DFT results

Compound & Symmetry & Theory & Result \\
\hline
orthorhombic Li$_2$TiWO$_6$ & No. 25 & HSE06 & calculated electronic band gap 2.5 eV \\
SnSi4C5 & R3m & PBEsol & atomic volume 11 Å3/atom \\
monoclinic TiMo$_2$SnSe$_8$ & No. 12 & PBEsol & E$_f$ -0.6 eV atom⁻¹ \\
rhombohedral La$_3$Ir$_2$ & No. 148 & BLYP & E$_f$ -0.8 eV atom⁻¹ \\